Zn2BiSb3 (P41) was studied in r2SCAN+rVV10, where its average volume per atom equals 31.6 Å³ per atom.

Within DFT (r2SCAN), Hf2Zr2Al3C6 (P63/mmc) is found to have an average volume per atom of 12.1 Å³ per atom.

Within r2SCAN+rVV10, SiAs2S4 (C2) is found to have a modulus of rigidity of 9 GPa and an elastic modulus (E) of 23 GPa.

perovskite SrHfS3 was studied in r2SCAN+rVV10, where its bulk modulus K equals 81 GPa.

Rb2CN2 (Immm) was studied in hybrid DFT (HSE06), where its calculated smallest valence-to-conduction band separation at the same k-point equals 3.73 eV and its calculated SOC-corrected band gap equals 3.71 eV.

Within DFT (r2SCAN), the (0001) surface of Fe5AlS8 (P3m1) is found to have a surface energy γ of 0.04 J/m^2.

Within r2SCAN+rVV10, Bi4Ti4O13Se (I-4) is found to have a crystallographic density Dx of 7.00 g/cc and a cohesive energy per atom of 5.39 eV atom⁻¹.

The (301) surface of Ac2InGe2 (P4/mbm) was studied in DFT-PBEsol, where its surface energy γ equals 0.89 J/m^2.

Within DFT (r2SCAN), the (0001) surface of hcp Co (P63/mmc) is found to have a vacuum work function of 5.00 eV. Experimentally, the (0001) surface of Co (P63/mmc) has a work function of 5.2 eV (single crystal, (0001) face, angle-resolved photoemission).

Nb3Ga (Cmcm) was studied in DFT-PBEsol, where its total magnetic moment per atom equals 0.00 μB/atom.

Within DFT (r2SCAN), the (100) surface of Ca2V2O7 (P41212) is found to have a surface energy γ of 0.71 J/m^2.

Within r2SCANh, MgTiO2F2 (Pc) is found to have a calculated band gap of 4.18 eV.

Within DFT (r2SCAN), perovskite CaCoH3 is found to have a total magnetic moment per atom of 0.00 μB/atom.

RaB6 (Pm-3m) was studied in DFT (r2SCAN), where its bulk modulus K equals 146 GPa.

Li2HfV6N9 (P6322) was studied in r2SCAN+DMFT at 600 K with no U on the anions, paramagnetic, from the conductivity under 0.5 eV, where its DMFT plasma energy from the partial conductivity sum rule with a cutoff of 0.5 eV equals 2.72 eV.

Within DFT-PBEsol, the (20-21) surface of CrTc2C2 (P63/mmc) (spin-restricted) is found to have a surface energy γ of 3.48 J/m^2.